Within DFT (r2SCAN), orthorhombic RhNiCr2 (Pmmn) is found to have a shortest Cr–Ni bond length of 2.58 angstrom and a shortest Cr–Rh bond length of 2.59 angstrom.
Within hybrid DFT (HSE06), triclinic Co2LiRb3F9 (P-1) is found to have a computed min. direct gap of 0.32 eV.
Within DFT (r2SCAN), tetragonal Rh5Ti4Zr (P4/mmm) (remark: elastically unstable) is found to have a theoretical density of 8.64 g/cm3.
Within DFT (r2SCAN), Cs2ScPu3O12 (R-3m) is found to have an electron effective mass m* of 6.60 m0.
Within r2SCAN+U+rVV10, monoclinic VInBr4 (C2/m) is found to have a computed electronic band gap of 0.00 eV.
tetragonal AlGa2MgCa (I-4m2) was studied in DFT (r2SCAN), where its dNN(Ga–Ga) equals 2.47 angstrom, its shortest Ga–Al bond length equals 2.68 angstrom, its shortest Mg–Ga bond length equals 2.68 angstrom and its shortest Ca–Ga bond length equals 3.27 angstrom.
Within r2SCAN shifted to the HSE06 gap, monoclinic PdAg2CaF6 (C2/m) is found to have a static refractive index n(0) of 1.74, an ion-clamped dielectric constant of 3.02, an index of refraction at 589 nm of 1.78, a birefringence in the long-wavelength limit of 0.064, a birefringence Δn at 589 nm of 0.080 and a νd of 22.
Within DFT (r2SCAN), rhombohedral Pd9CaBa2 (R-3m) is found to have a resistivity–mean free path product along the worst axis of 33.1 ×10⁻¹⁶ Ω m² and a spin polarisation of the current of -1 %.